DFT results

r²SCAN run on ZrV2P (Cmcm) finished: ρ × λ (worst axis) = 22.7 ×10⁻¹⁶ Ω m²
r²SCAN run on Ca2Pt3Sn5 (Cmc21) finished: ρ × λ (worst axis) = 83.4 ×10⁻¹⁶ Ω m²
r²SCAN+rVV10 run on ZnIn2Bi (P4/mmm) finished: ρ × λ (worst axis) = 13.7 ×10⁻¹⁶ Ω m²
r²SCAN run on Ti5Si3 (I4/mcm) finished: ρ × λ (worst axis) = 46.7 ×10⁻¹⁶ Ω m²
r²SCAN run on CaAg2Au4Sn (R-3m) finished: ρ × λ (worst axis) = 17.1 ×10⁻¹⁶ Ω m²
r²SCAN run on MgCoAl3 (Pnma) finished: ρ × λ (worst axis) = 17.9 ×10⁻¹⁶ Ω m²
r²SCAN run on SrCa11 (P6/mmm) finished: ρ × λ (worst axis) = 44.5 ×10⁻¹⁶ Ω m², degree of transport spin polarisation = 21 %
r²SCAN run on Y3NiSi3 (C2/m) finished: ρ × λ (worst axis) = 34.4 ×10⁻¹⁶ Ω m², degree of transport spin polarisation = -3 %